Calculated properties

| Compound | System | Theory | Remark | Result |
|---|---|---|---|---|
| Al2O3(0001) (α phase, clean surface) | O atom (bonded to C, and to Al of the surface; one of 2 alike) of intact adsorbed CO2, at a coverage of 0.73/nm² | r²SCAN ΔSCF on r²SCAN+rVV10 geometries | - | O 1s binding energy (referenced to the vacuum level of the adsorbate-free surface, calibrated to one measured line) 538.22 eV; O 1s BE shift from the substrate signal 2.88 eV; initial-state term of ΔEB(O 1s) relative to the substrate line 2.16 eV; final-state term of ΔEB(O 1s) relative to the substrate peak 0.72 eV |
| amorphous In-Ga-Zn oxide (In:Ga:Zn = 1:2:1) | Zn atom (bonded to 4 O; 3.41 Å from the defect) at an O vacancy (charge +2; the missing O was bonded to 1 In and 2 Ga; nearest metals In at 1.8 Å, Ga at 2.1 Å, Ga at 2.9 Å, Zn at 3.2 Å and Ga at 3.3 Å) | r2SCAN | not checked against measurements; a learned potential made the glass; without the cell's charged background, about 0.2 eV higher per unit of positive charge; with the core hole its sign may differ | initial-state Zn 1s core-level binding energy shift relative to the Zn average in the defect-free film 0.55 eV; change in the atom's initial-state Zn 1s binding energy on introducing the defect 0.41 eV |
| the gas-phase reaction HfCl3(StBu) → HfCl3(SH) + Me2C=CH2 | - | transition-state theory on ωB97M(2)//PBE0-D3(BJ) | not checked against measurements | log10 k∞ (s⁻¹) at 200 °C -4.9; log10 k∞ (s⁻¹) at 300 °C -1.5; log10 k∞ (s⁻¹) at 400 °C 0.8 |
| 4H-SiC | H interstitial, 4H host, defect charge -1 | r2SCAN | such values missed their lab check; the frozen core may make Si's shifts 10 to 20% too large | Si 2p core-electron binding energy shift ΔCEBE referenced to defect-free bulk (initial-state model, mean of 4 atoms at a distance of 1.8 Å from the defect centre) -0.43 eV; Si 2p core-electron binding energy shift ΔCEBE referenced to defect-free bulk (initial-state model, mean of 5 atoms at a distance of 3.6 Å from the defect centre) -0.39 eV |